Calculated properties

hexagonal Mg2ZnBN3 (P6_3/mmc, #194) by r2SCAN+rVV10 => strongest IR peak position 1802 cm^-1, IR intensity of the strongest mode 1673 km/mol per formula unit, total integrated infrared absorption intensity per unit volume 62.59 km/mol per Å³, relative contribution of the strongest band to the total infrared intensity 32 %, highest Γ-point phonon frequency without LO–TO splitting 1868 cm^-1
tetragonal CaFe2Al2 (I4/mmm, #139) by r2SCAN => magnetic moment per atom 0.00 μ_B/atom
orthorhombic ZrBeB (Pmma, #51) by linear response in r2SCAN => dimensionless e-ph coupling constant 0.32
Y2InAl (Fm-3m) by phonons alone in r2SCAN, at 300 K => r2SCAN electron mean free path at 300 K 8.9 nm